First-principles data

## gaseous Rh(NH2)3, name: triamidorhodium
binary-encounter-Bethe (BEB) theory on G0W0 levels//ωB97X-D3(BJ) results
remark: not checked against measurements
electron-impact ionization rate coefficient (Maxwellian electrons, kT = 2 eV): 1e-15 m³/s
electron-impact ionization rate coefficient (Maxwellian electrons, kT = 3 eV): 6.2e-15 m³/s
electron-impact ionization rate coefficient (Maxwellian electrons, kT = 5 eV): 3.1e-14 m³/s
electron-impact ionization rate coefficient (Maxwellian electrons, kT = 10 eV): 1.3e-13 m³/s

## Sn(CH₃)₄ + CH₃CH₂OH → Sn(CH₃CH₂O)(CH₃)₃ + CH₄ protolysis transition state in the gas phase, singlet pathway
ωB97X-D3(BJ) results
magnitude of the imaginary frequency: 1220 cm-1
total Hirshfeld charge on the first reactant's atoms: 0.04 e